Computed values

At the DD-r2SCAN level, P on Al's site in α-Al2O3 in R-3c (net spin 1 μB at charge -3 and 0 μB at charge -4) (remark: one charge is never the lowest (negative U); an unsure charge correction; such values missed their lab check) shows an emission bandwidth at 0 K for hole capture by a center of charge -4 of 0.67 eV.

According to HISS, vanadium on the silicon site in β-Si3N4 in P6_3/m (net spin 2 μB at charge -1 and 3 μB at charge -2) (remark: such values missed their lab check) has an emission bandwidth at 0 K for hole capture by a center of charge -2 of 0.61 eV.

At the HSE06 level, sulfur on the oxygen site in baddeleyite (ZrO2) (on the O site with 3 Zr neighbours at a mean 2.09 Å, net spin 0 μB at charge 0 and 1 μB at charge -1) (remark: the host also self-traps holes; such values missed their lab check) shows an emission bandwidth at 0 K for hole capture by a center of charge -1 of 0.52 eV.

At the HISS level, an interstitial iron atom in 4H-SiC (net spin 0 μB at charge +2 and 1 μB at charge +1, in a metastable form at charge +1) (remark: a lower electronic state was found; such values missed their lab check) shows a full width at half maximum of the emission band at 0 K for electron capture at charge +2 of 0.43 eV and an emission bandwidth at 0 K for hole capture by a center of charge +1 of 0.45 eV.

At the DD-r2SCAN level, an interstitial cadmium atom in Si (net spin 0 μB at charge +2 and 1 μB at charge +1) (remark: one charge is never the lowest (negative U); such values missed their lab check) shows a full width at half maximum of the emission band at 0 K for electron capture at charge +2 of 0.04 eV and an emission bandwidth at 0 K for hole capture by a center of charge +1 of 0.04 eV.

According to HSE06, carbon on the oxygen site in β-Ga2O3 (on the O site with 3 Ga neighbours at a mean 1.91 Å, net spin 0 μB at charge +2 and 1 μB at charge +1, in a metastable form at charge +1) (remark: one charge is never the lowest (negative U); the host also self-traps holes; such values missed their lab check) has an emission bandwidth at 0 K for hole capture by a center of charge +1 of 0.57 eV.

According to HSE06, an interstitial carbon atom in m-HfO2 (net spin 0 μB at charge +4 and 1 μB at charge +3, in a metastable form at charge +4) (remark: one charge is never the lowest (negative U); such values missed their lab check) has a full width at half maximum of the emission band at 0 K for electron capture at charge +4 of 0.51 eV.

At the r2SCAN level, a vacancy of Hf in HfSiO4 in I41/amd (net spin 1 μB at charge -3 and 0 μB at charge -4) (remark: one charge is never the lowest (negative U); less sure for a partly filled level; such values missed their lab check) shows a full width at half maximum of the emission band at 0 K for electron capture at charge -3 of 0.46 eV and an emission bandwidth at 0 K for hole capture by a center of charge -4 of 0.43 eV.

According to DD-r2SCAN, an oxygen–gallium divacancy in InGaZnO4 in P2/m (with its cations ordered, on the O site with 2 Ga + 2 Zn neighbours at a mean 1.99 Å, net spin 2 μB at charge +1 and 1 μB at charge 0) (remark: one charge is never the lowest (negative U); such values missed their lab check) has a full width at half maximum of the emission band at 0 K for electron capture at charge +1 of 0.51 eV.

According to HISS, an interstitial nitrogen atom in ZnO (net spin 0 μB at charge +3 and 1 μB at charge +2) (remark: the same atoms are lower as another defect; one charge is never the lowest (negative U); such values missed their lab check) has a full width at half maximum of the emission band at 0 K for electron capture at charge +3 of 0.51 eV.

According to HISS, Ga on As's site in CuAu-I ordered InGaAs2 in P-4m2 (net spin 0 μB at charge 0 and 1 μB at charge -1) (remark: such values missed their lab check) has an emission bandwidth at 0 K for hole capture by a center of charge -1 of 0.12 eV.

According to DD-r2SCAN, a native germanium interstitial in zinc-blende SiGe (an ordered alloy, net spin 0 μB at charge +2 and 1 μB at charge +1) (remark: one charge is never the lowest (negative U); such values missed their lab check) has a full width at half maximum of the emission band at 0 K for electron capture at charge +2 of 0.07 eV and an emission bandwidth at 0 K for hole capture by a center of charge +1 of 0.10 eV.